formula  functional  remark  result  experiment
anatase-type TiO2(001) covered by Sb(0001)  r²SCAN+rVV10 with HSE06 band edges  -  Schottky barrier Φn 0.20 eV  -
Pt(111) on ZrO2(210) (polar orthorhombic hafnia structure)  r²SCAN+rVV10 with HSE06 band edges  -  Schottky barrier Φn 2.76 eV  -
ZnF2(110) covered by Bi(0001)  r²SCAN+rVV10 with HSE06 band edges  -  Schottky barrier Φn 0.76 eV  -
Pd3Pb/GaN(0001) contact  r²SCAN with HSE06 band edges  this method failed its lab check  Schottky barrier Φn 1.19 eV; Schottky barrier Φp 1.96 eV  -
MoSi2/Si(111) contact  r²SCAN with HSE06 band edges  this method failed its lab check  Schottky barrier Φn 0.57 eV; Schottky barrier Φp 0.55 eV  MoSi2 on Si: Schottky barrier for electrons 0.55 eV (n-type, low doping), Schottky barrier for holes 0.47 eV (p-type)
Ni(111) on TiO2(001) (anatase structure)  r²SCAN+rVV10 with HSE06 band edges  -  Schottky barrier Φn 0.43 eV  Ni on TiO2 (rutile): Schottky barrier for electrons 1.1 eV (film, 298 K, effective barrier, thermally grown oxide on Ti, current-voltage)
Ccce AuSn4(001) on I41/a BaAu2O4(101)  r²SCAN+rVV10 with HSE06 band edges  this method failed a lab check: a barrier's change between two metals on one substrate  Schottky barrier Φn 0.64 eV; Schottky barrier Φp 2.37 eV  -
Ta2O5(100) covered by NiAl(110)  r²SCAN+rVV10 with HSE06 band edges  -  Schottky barrier Φn 0.65 eV  -